DFT results

[r2SCAN] cubic Zr-Ru-Rh-Ga compound ZrRuRhGa (#216): Ga 4s PDOS per atom integrated over occupied states = 1.1, occupied Ga 4s band center relative to the Fermi level = -7.44 eV, Ga 4p PDOS per atom integrated over occupied states = 2.2, occupied Ga 4p band center relative to the Fermi level = -3.76 eV
[r2SCAN+rVV10] monoclinic C14H14Cl2CoN4 (#4): H 1s PDOS per atom integrated over occupied states = 0.7, centroid of the occupied H 1s PDOS (E_VBM = 0) = -6.46 eV, Cl 3p PDOS per atom integrated over occupied states = 5.6, centroid of the occupied Cl 3p PDOS (E_VBM = 0) = -2.23 eV
[r2SCAN] monoclinic Hf4Ni2SbAs (#6): Sb 5p PDOS per atom integrated over occupied states = 3.7, occupied Sb 5p band center relative to the Fermi level = -4.11 eV, As 4s PDOS per atom integrated over occupied states = 1.5, occupied As 4s band center relative to the Fermi level = -12.39 eV, As 4p PDOS per atom integrated over occupied states = 3.8, occupied As 4p band center relative to the Fermi level = -4.49 eV
[r2SCAN] K2ZnSi4O10 (P212121): K 3p PDOS per atom integrated over occupied states = 6.0, centroid of the occupied K 3p PDOS (E_VBM = 0) = -11.27 eV, Zn 3d PDOS per atom integrated over occupied states = 9.9, centroid of the occupied Zn 3d PDOS (E_VBM = 0) = -3.33 eV, Si 3p PDOS per atom integrated over occupied states = 0.9, centroid of the occupied Si 3p PDOS (E_VBM = 0) = -4.68 eV
[r2SCAN] hexagonal niobium aluminum tin carbide Nb4AlSnC2 (#187): Sn 5p PDOS per atom integrated over occupied states = 2.7, occupied Sn 5p band center relative to the Fermi level = -4.00 eV, C 2p PDOS per atom integrated over occupied states = 3.1, occupied C 2p band center relative to the Fermi level = -4.74 eV
[r2SCAN] Ba3Cu2Si4 (C2/m): Ba 5p PDOS per atom integrated over occupied states = 6.0, occupied Ba 5p band center relative to the Fermi level = -13.53 eV, Cu 3d PDOS per atom integrated over occupied states = 9.8, occupied Cu 3d band center relative to the Fermi level = -3.04 eV, Si 3p PDOS per atom integrated over occupied states = 3.5, occupied Si 3p band center relative to the Fermi level = -2.28 eV
[r2SCAN] tetragonal Fe-Sn compound Fe3Sn (#139): Fe 3d PDOS per atom integrated over occupied states = 6.8, occupied Fe 3d band center relative to the Fermi level = -2.78 eV, Sn 5s PDOS per atom integrated over occupied states = 1.4, occupied Sn 5s band center relative to the Fermi level = -8.93 eV, Sn 5p PDOS per atom integrated over occupied states = 3.4, occupied Sn 5p band center relative to the Fermi level = -4.29 eV
[r2SCAN] tetragonal barium cerium manganese sulfide BaCe2MnS5 (#140): Ba 5p PDOS per atom integrated over occupied states = 6.0, centroid of the occupied Ba 5p PDOS (E_VBM = 0) = -13.53 eV, Ce 5d PDOS per atom integrated over occupied states = 1.8, Ce 4f PDOS per atom integrated over occupied states = 1.2, centroid of the occupied Ce 4f PDOS (E_VBM = 0) = -0.36 eV, Mn 3d PDOS per atom integrated over occupied states = 5.3
[r2SCAN] orthorhombic Ti-Rh-Ir compound Ti2RhIr5 (#55): Ti 3d PDOS per atom integrated over occupied states = 2.8, occupied Ti 3d band center relative to the Fermi level = -2.55 eV, Rh 4d PDOS per atom integrated over occupied states = 8.2, occupied Rh 4d band center relative to the Fermi level = -2.93 eV, Ir 5d PDOS per atom integrated over occupied states = 7.9, occupied Ir 5d band center relative to the Fermi level = -3.28 eV
[r2SCAN+rVV10] Cs2NaAlCl6 (Fm-3m): Cs 5p PDOS per atom integrated over occupied states = 6.0, centroid of the occupied Cs 5p PDOS (E_VBM = 0) = -5.78 eV, Al 3p PDOS per atom integrated over occupied states = 1.5, Cl 3p PDOS per atom integrated over occupied states = 5.6, centroid of the occupied Cl 3p PDOS (E_VBM = 0) = -1.34 eV
[r2SCAN] Ca2CuNiN2 (Pmmm): Cu 3d PDOS per atom integrated over occupied states = 9.5, occupied Cu 3d band center relative to the Fermi level = -3.20 eV, Ni 3d PDOS per atom integrated over occupied states = 8.7, occupied Ni 3d band center relative to the Fermi level = -2.16 eV, N 2p PDOS per atom integrated over occupied states = 4.7, occupied N 2p band center relative to the Fermi level = -3.69 eV
[r2SCAN] monoclinic Ni-Rh-Zn compound Ni4Rh2Zn (#12): Ni 3d PDOS per atom integrated over occupied states = 8.8, occupied Ni 3d band center relative to the Fermi level = -2.16 eV, Rh 4d PDOS per atom integrated over occupied states = 8.4, occupied Rh 4d band center relative to the Fermi level = -2.99 eV, Zn 3d PDOS per atom integrated over occupied states = 10, occupied Zn 3d band center relative to the Fermi level = -7.37 eV
[r2SCAN+rVV10] triclinic Rb2SnSe2S (#2): Rb 4p PDOS per atom integrated over occupied states = 6.0, centroid of the occupied Rb 4p PDOS (E_VBM = 0) = -10.04 eV, Sn 5s PDOS per atom integrated over occupied states = 1.2, centroid of the occupied Sn 5s PDOS (E_VBM = 0) = -7.65 eV, Sn 5p PDOS per atom integrated over occupied states = 2.1, Se 4p PDOS per atom integrated over occupied states = 4.9
[r2SCAN+rVV10] C9H6CoN8O2 (C2): Co 3d PDOS per atom integrated over occupied states = 7.2, centroid of the occupied Co 3d PDOS (E_VBM = 0) = -1.96 eV, C 2p PDOS per atom integrated over occupied states = 2.3, centroid of the occupied C 2p PDOS (E_VBM = 0) = -5.61 eV, O 2p PDOS per atom integrated over occupied states = 4.5, centroid of the occupied O 2p PDOS (E_VBM = 0) = -3.75 eV
[r2SCAN+U] tetragonal Mn2ZrGe4O12 (#125): Mn 3d PDOS per atom integrated over occupied states = 5.2, centroid of the occupied Mn 3d PDOS (E_VBM = 0) = -2.47 eV, Zr 4d PDOS per atom integrated over occupied states = 1.7, centroid of the occupied Zr 4d PDOS (E_VBM = 0) = -5.00 eV, Ge 4s PDOS per atom integrated over occupied states = 0.5, centroid of the occupied Ge 4s PDOS (E_VBM = 0) = -8.96 eV
[r2SCAN] orthorhombic Cs2SbF5 (#63): F 2p PDOS per atom integrated over occupied states = 5.7, centroid of the occupied F 2p PDOS (E_VBM = 0) = -3.09 eV
[r2SCAN] tetragonal LaPtGeSi2 (#107): Ge 4s PDOS per atom integrated over occupied states = 1.3, occupied Ge 4s band center relative to the Fermi level = -9.16 eV, Ge 4p PDOS per atom integrated over occupied states = 2.8, occupied Ge 4p band center relative to the Fermi level = -3.91 eV, Si 3p PDOS per atom integrated over occupied states = 2.6, occupied Si 3p band center relative to the Fermi level = -4.20 eV
[r2SCAN] monoclinic yttrium rhodium sulfide Y6RhS5 (#12): Y 4d PDOS per atom integrated over occupied states = 2.1, Rh 4d PDOS per atom integrated over occupied states = 8.4, occupied Rh 4d band center relative to the Fermi level = -2.55 eV, S 3p PDOS per atom integrated over occupied states = 4.7, occupied S 3p band center relative to the Fermi level = -5.09 eV
[r2SCAN] NaSrAmWO6 (Cm): Am 6d PDOS per atom integrated over occupied states = 1.1, centroid of the occupied Am 6d PDOS (E_VBM = 0) = -4.17 eV, Am 5f PDOS per atom integrated over occupied states = 6.2, centroid of the occupied Am 5f PDOS (E_VBM = 0) = -0.69 eV, W 5d PDOS per atom integrated over occupied states = 3.0, centroid of the occupied W 5d PDOS (E_VBM = 0) = -5.57 eV
[r2SCAN+rVV10] monoclinic potassium tin bromide K2SnBr6 (#14): K 3p PDOS per atom integrated over occupied states = 6.0, centroid of the occupied K 3p PDOS (E_VBM = 0) = -11.82 eV, Sn 5s PDOS per atom integrated over occupied states = 1.2, centroid of the occupied Sn 5s PDOS (E_VBM = 0) = -7.14 eV, Sn 5p PDOS per atom integrated over occupied states = 1.9, Br 4p PDOS per atom integrated over occupied states = 5.4
[r2SCAN] orthorhombic scandium iron carbide Sc3FeC4 (#71): Sc 3d PDOS per atom integrated over occupied states = 1.8, occupied Sc 3d band center relative to the Fermi level = -3.01 eV, Fe 3d PDOS per atom integrated over occupied states = 6.6, occupied Fe 3d band center relative to the Fermi level = -2.86 eV, C 2p PDOS per atom integrated over occupied states = 3.4, occupied C 2p band center relative to the Fermi level = -4.47 eV
[r2SCAN] orthorhombic yttrium manganese sulfide YMnS3 (#62): Y 4d PDOS per atom integrated over occupied states = 1.7, Mn 3d PDOS per atom integrated over occupied states = 5.2, occupied Mn 3d band center relative to the Fermi level = -3.44 eV, S 3p PDOS per atom integrated over occupied states = 4.8, occupied S 3p band center relative to the Fermi level = -2.91 eV
[r2SCAN] rhombohedral calcium plutonium nitride Ca5Pu3N8 (#166): Pu 6d PDOS per atom integrated over occupied states = 1.8, occupied Pu 6d band center relative to the Fermi level = -2.96 eV, Pu 5f PDOS per atom integrated over occupied states = 4.9, occupied Pu 5f band center relative to the Fermi level = -1.50 eV, N 2p PDOS per atom integrated over occupied states = 4.2, occupied N 2p band center relative to the Fermi level = -2.39 eV
[r2SCAN] BaNiPdGa (R3m): Ga 4s PDOS per atom integrated over occupied states = 1.4, occupied Ga 4s band center relative to the Fermi level = -6.75 eV, Ga 4p PDOS per atom integrated over occupied states = 2.6, occupied Ga 4p band center relative to the Fermi level = -2.69 eV